Calculated properties

Crystal & Case & Theory & Remark & Result \\
\hline
amorphous InGaZnO4 of low density (5.53 g/cm³) & O atom (bonded to 1 In, 1 Ga and 1 Zn at 1.79 to 2.08 Å), defect-free, quenched sample 6 & LAK on r2SCAN geometries & such values missed their lab check; a learned potential made the glass & quadrupole coupling C_Q of ¹⁷O 4.82 MHz \\
amorphous In-Ga-Zn oxide (In:Ga:Zn = 2:1:2) & O atom (bonded to 1 In, 1 Ga and 1 Zn at 1.82 to 2.19 Å), defect-free, quenched sample 1 & DFT-r2SCAN & such values missed their lab check; a learned potential made the glass & quadrupole coupling C_Q of ¹⁷O -3.54 MHz; field-gradient asymmetry η 0.46 \\
amorphous indium gallium zinc oxide with an atomic ratio of In:Ga:Zn = 4:1:1 & O atom (bonded to 1 In and 3 Zn; 2.74 Å from the defect) at an O vacancy (charge +2; the missing O was bonded to 1 In, 1 Ga and 2 Zn; nearest metals In at 2.3 Å, Zn at 2.4 Å, Zn at 2.5 Å, Ga at 3.1 Å and Zn at 3.2 Å) & HSE06 on r2SCAN geometries & such values missed their lab check; a learned potential made the glass; includes a lasting rearrangement of the glass & quadrupole coupling C_Q of ¹⁷O 2.39 MHz \\
amorphous indium gallium zinc oxide with an atomic ratio of In:Ga:Zn = 4:2:3 & O atom (bonded to 3 In at 2.08 to 2.15 Å), defect-free, quenched sample 1 & DFT-r2SCAN & such values missed their lab check; a learned potential made the glass & quadrupole coupling C_Q of ¹⁷O 6.19 MHz; field-gradient asymmetry η 0.16 \\
amorphous indium gallium zinc oxide with an atomic ratio of In:Ga:Zn = 2:2:1 & O atom (bonded to 1 In, 1 Ga and 1 Zn; 2.51 Å from the defect) at interstitial H (charge +1; as a hydroxyl; nearest metals Zn at 2.3 Å, In at 2.5 Å, Zn at 2.6 Å, In at 2.6 Å and In at 2.8 Å) & HSE06 on r2SCAN geometries & such values missed their lab check; a learned potential made the glass & quadrupole coupling C_Q of ¹⁷O 5.62 MHz \\
amorphous indium gallium zinc oxide with an atomic ratio of In:Ga:Zn = 2:1:1 & O atom (bonded to 2 In and 1 Ga; 2.85 Å from the defect) at an O vacancy holding two H (charge 0; as two H on metals; the missing O was bonded to 1 In, 1 Ga and 2 Zn; nearest metals In at 1.9 Å, Ga at 2.0 Å, Zn at 2.1 Å, Zn at 2.2 Å and Zn at 3.6 Å) & DFT-r2SCAN & such values missed their lab check; a learned potential made the glass & quadrupole coupling C_Q of ¹⁷O 5.23 MHz; field-gradient asymmetry η 0.63 \\
amorphous oxide of In and Ga in the atomic ratio 3:1 & O atom (neighbours In at 2.08 Å (which has 4 O), In at 2.09 Å (5 O), In at 2.63 Å (6 O); 3.28 Å from the defect) at an O vacancy (charge 0; the missing O was bonded to 3 In and 1 Ga; nearest metals In at 1.9 Å, In at 2.2 Å, In at 2.5 Å, Ga at 3.1 Å and Ga at 3.5 Å) & HSE06 on r2SCAN geometries & such values missed their lab check; a learned potential made the glass; it may ionize in a larger cell; includes a lasting rearrangement of the glass & quadrupole coupling C_Q of ¹⁷O 4.59 MHz; field-gradient asymmetry η 0.46 \\
amorphous In-Ga-Zn oxide (In:Ga:Zn = 5:1:6) & O atom (bonded to 1 In and 3 Zn at 1.99 to 2.25 Å), defect-free, quenched sample 4 & HSE06 on r2SCAN geometries & such values missed their lab check; a learned potential made the glass & quadrupole coupling C_Q of ¹⁷O -1.40 MHz \\
amorphous indium gallium zinc oxide with an atomic ratio of In:Ga:Zn = 3:1:2 & O atom (bonded to 3 In and 1 Ga; 2.48 Å from the defect) at interstitial H (charge -1; as H on metal; nearest metals Ga at 1.8 Å, In at 1.8 Å, Zn at 2.9 Å, In at 3.0 Å and In at 3.3 Å) & DFT-r2SCAN & such values missed their lab check; a learned potential made the glass; usually not the lowest form at this charge & quadrupole coupling C_Q of ¹⁷O -2.34 MHz; field-gradient asymmetry η 0.35 \\
amorphous indium gallium zinc oxide with an atomic ratio of In:Ga:Zn = 10:1:1 & O atom (bonded to 4 In at 2.12 to 2.34 Å), defect-free, quenched sample 4 & r2SCAN with semicore states & such values missed their lab check; a learned potential made the glass & quadrupole coupling C_Q of ¹⁷O 2.39 MHz \\
amorphous In-Ga-Zn oxide (In:Ga:Zn = 1:2:1) & O atom (bonded to 2 Ga and 1 Zn; 2.73 Å from the defect) at an O vacancy holding two H (charge 0; as two H on metals; the missing O was bonded to 1 In, 2 Ga and 1 Zn; nearest metals Zn at 1.9 Å, Ga at 2.0 Å, In at 2.2 Å, Ga at 3.0 Å and Ga at 3.2 Å) & DFT-r2SCAN & such values missed their lab check; a learned potential made the glass; includes a lasting rearrangement of the glass & quadrupole coupling C_Q of ¹⁷O 5.00 MHz; field-gradient asymmetry η 0.03 \\
amorphous In-Zn oxide (In:Zn = 2:1) & O atom (bonded to 2 In and 1 Zn; to 3 In and 1 Zn without the defect; 2.67 Å from the defect) at an O vacancy holding one H (charge -1; as H on metal; the missing O was bonded to 3 In; nearest metals In at 2.0 Å, In at 2.0 Å, In at 2.2 Å, In at 3.3 Å and In at 3.8 Å) & LAK on r2SCAN geometries & such values missed their lab check; a learned potential made the glass; the structure isn't a minimum in HSE06; it may ionize in a larger cell; metals trap two of the electrons, and in HSE06 such forms are almost never as stable as charge +1; includes a lasting rearrangement of the glass & quadrupole coupling C_Q of ¹⁷O -2.65 MHz \\
non-crystalline In₂O₃ & O atom (bonded to 4 In at 2.10 to 2.38 Å), defect-free, quenched sample 3 & HSE06 on r2SCAN geometries & such values missed their lab check; a learned potential made the glass; the sign means little, as η is near 1 & quadrupole coupling C_Q of ¹⁷O -2.37 MHz \\
amorphous indium gallium zinc oxide with an atomic ratio of In:Ga:Zn = 2:3:1 & O atom (bonded to 1 In and 2 Ga; to 1 In, 2 Ga and 1 Zn without the defect; 2.12 Å from the defect) at an O vacancy (charge +2; the missing O was bonded to 1 In and 2 Ga; nearest metals In at 2.1 Å, Ga at 2.3 Å, Ga at 2.5 Å, Ga at 2.6 Å and Ga at 3.5 Å) & LAK on r2SCAN geometries & such values missed their lab check; a learned potential made the glass & quadrupole coupling C_Q of ¹⁷O 3.67 MHz \\
amorphous oxide of In and Ga in the atomic ratio 2:1 & O atom (bonded to 3 Ga at 1.86 to 1.95 Å), defect-free, quenched sample 1 & HSE06 on r2SCAN geometries & such values missed their lab check; a learned potential made the glass & quadrupole coupling C_Q of ¹⁷O 5.49 MHz \\
amorphous In-Ga-Zn oxide (In:Ga:Zn = 1:4:1) & O atom (bonded to 3 Ga; to 3 Ga and 1 Zn without the defect; 2.71 Å from the defect) at an O vacancy (charge +2; the missing O was bonded to 1 In and 2 Ga; nearest metals Ga at 2.6 Å, In at 2.7 Å, Ga at 3.1 Å, Ga at 3.3 Å and Zn at 3.4 Å) & HSE06 on r2SCAN geometries & such values missed their lab check; a learned potential made the glass; includes a lasting rearrangement of the glass & quadrupole coupling C_Q of ¹⁷O 6.06 MHz \\
amorphous indium gallium zinc oxide with an atomic ratio of In:Ga:Zn = 1:1:2 & O atom (bonded to 2 Ga and 1 Zn; 2.77 Å from the defect) at interstitial H (charge -1; as a hydroxyl; nearest metals Zn at 2.4 Å, Ga at 2.6 Å, Ga at 2.7 Å, Zn at 3.0 Å and Ga at 3.0 Å) & LAK on r2SCAN geometries & such values missed their lab check; a learned potential made the glass; metals trap two of the electrons, and in HSE06 such forms are almost never as stable as charge +1 & quadrupole coupling C_Q of ¹⁷O 5.04 MHz \\
amorphous indium gallium zinc oxide with an atomic ratio of In:Ga:Zn = 1:3:2 & O atom (bonded to 1 In, 1 Ga and 2 Zn; 3.50 Å from the defect) at an O vacancy holding one H (charge -1; as H on metal; the missing O was bonded to 1 Ga and 3 Zn; nearest metals Ga at 1.6 Å, Zn at 1.6 Å, Ga at 2.0 Å, Ga at 3.2 Å and Ga at 3.3 Å) & LAK on r2SCAN geometries & such values missed their lab check; a learned potential made the glass; it may ionize in a larger cell; metals trap two of the electrons, and in HSE06 such forms are almost never as stable as charge +1 & quadrupole coupling C_Q of ¹⁷O -1.26 MHz \\